Simulation summary

Task: estimate the r2SCAN+rVV10 result for the reaction Sn-O + H2 → Sn-H + H-O of one molecule with one Sn-O bond in amorphous phase of SnO₂ (pre-reaction complex at one 2.05 Å bond chosen for its low TS energy, attacked Sn coordinated by 5 O, leaving O by 3 Sn at 102° and 131° to that bond) (remark: a learned potential made the glass; other bonds change too).
Answer: Bader charge on the attacked Sn atom 2.51 e, QTAIM charge of the leaving O atom -1.26 e, Bader charge of the molecule's attacking hydrogen -0.13 e and Bader charge q(H) of the transferred atom 0.16 e